Computed values

At the r2SCAN ΔSCF on r2SCAN+rVV10 geometries level, a C atom (bonded to H, 2 C and Co; one of 2 alike) of intact adsorbed CoCp2 on clean (0001) surface of cobalt (at a coverage of 1.19/nm²) (remark: not checked against measurements; partly dissociated, with a bond stretched by over 18%; at best metastable, as a reacted form is lower) shows a core-level C 1s binding-energy shift (relative to C bonded to 4 H in gaseous CH4, after adding the adsorbate-free surface's work function) of -1.74 eV, an initial-state part of the C 1s shift (relative to C bonded to 4 H in gaseous CH4, after adding the adsorbate-free surface's work function) of 2.21 eV and a final-state (screening) part of the C 1s shift (relative to C bonded to 4 H in gaseous CH4, after adding the adsorbate-free surface's work function) of -3.95 eV.

According to B3LYP-D4/C-PCM, Si–O bond cleavage in Si(OH)$_3$-OTi(OH)$_3$ (titanium silicate cluster model) by OH⁻ in aqueous solution (1 M etchant, 3 more waters treated explicitly, associative channel) (remark: this method missed its lab check; the metal has fewer neighbors than in many solids, so may react far more easily than its film; the metal may hold too few waters; forms with a further bridge, which can be much lower, were left out) has a Gibbs energy rise at 25 °C (between the two points that set ωB97M-V's barrier) of 80.5 kJ/mol.

At the binary-encounter-Bethe (BEB) theory on G0W0 levels//ωB97X-D3(BJ) level, gaseous ZrEtCl2 (name: dichloro(ethyl)zirconium) (remark: not checked against measurements) shows an electron-impact ionization rate coefficient (Maxwellian electrons, kT = 2 eV) of 8.7e-16 m³/s, an electron-impact ionization rate coefficient (Maxwellian electrons, kT = 3 eV) of 5.4e-15 m³/s, an electron-impact ionization rate coefficient (Maxwellian electrons, kT = 5 eV) of 3e-14 m³/s and an electron-impact ionization rate coefficient (Maxwellian electrons, kT = 10 eV) of 1.4e-13 m³/s.

At the r2SCAN level, a complex of a native N interstitial and a substitutional Sc impurity at the Ga site in GaN (gallium nitride) (charge -1, C1 symmetry, atom: the defect's N, with 1 N, 2 Ga and 1 Sc as neighbours) (remark: the structure may be metastable in r2SCAN) shows a single-atom (Einstein) wavenumber (stiffest axis, with all other atoms held) of 954 cm-1, a single-atom (Einstein) wavenumber (middle axis, with all other atoms held) of 629 cm-1 and a single-atom (Einstein) wavenumber (softest axis, with all other atoms held) of 386 cm-1.